formula  space group  system  theory  remark  result
Rb4Mg3H10  Cmce  Li on Mg's site, site 4a at 0 0 0  r2SCAN with HSE06 band edges  -  (+/−) CTL above the VBM 2.09 eV; (+/−) CTL below the CBM 2.38 eV
MgGeTe2  R-3m, no. 166  v_Ge center  r2SCAN+rVV10 with HSE06 band edges  further charges may be stable; Its formation energy is below zero at every Fermi level, so either the crystal takes up this defect in bulk, or a competing phase that would limit it isn't listed  (0/−) CTL above the VBM 0.00 eV; (0/−) CTL below the CBM 0.63 eV; (−/2−) CTL above the VBM 0.00 eV; (−/2−) CTL below the CBM 0.62 eV
Y2SiO5  P21/c  C on O's site, site 4e at 0.29 0.07 0.34  HSE06  -  (4+/3+) CTL above the VBM 2.43 eV; (4+/3+) CTL below the CBM 4.09 eV; (−/2−) CTL above the VBM 3.99 eV; (−/2−) CTL below the CBM 2.53 eV
α-quartz SiO2  P3221, no. 154  v_O-H_i associate  PBE0  -  (+/−) CTL above the VBM 5.58 eV
monoclinic ZrO2  P21/c  interstitial Ti  DD-RSH-CAM  -  (4+/3+) CTL above the VBM 3.02 eV; (4+/3+) CTL below the CBM 3.25 eV; (3+/2+) CTL above the VBM 3.92 eV; (3+/2+) CTL below the CBM 2.35 eV; (2+/+) CTL above the VBM 4.78 eV; (2+/+) CTL below the CBM 1.49 eV
Bi3B5O12  Pnma, no. 62  H_i center  HSE06  -  (+/−) CTL above the VBM 3.24 eV; (+/−) CTL below the CBM 1.46 eV
Sn(PF6)F  P1, no. 1  Cu_i center  r2SCAN+rVV10 with HSE06 band edges  further charges may be stable  (3+/2+) CTL above the VBM 0.52 eV; (3+/2+) CTL below the CBM 5.72 eV; (2+/+) CTL above the VBM 1.53 eV; (2+/+) CTL below the CBM 4.72 eV; (+/−) CTL above the VBM 4.28 eV; (+/−) CTL below the CBM 1.96 eV
ThCl4  I41/amd  interstitial H  r2SCAN+rVV10 with HSE06 band edges  -  (+/−) CTL above the VBM 3.02 eV; (+/−) CTL below the CBM 2.29 eV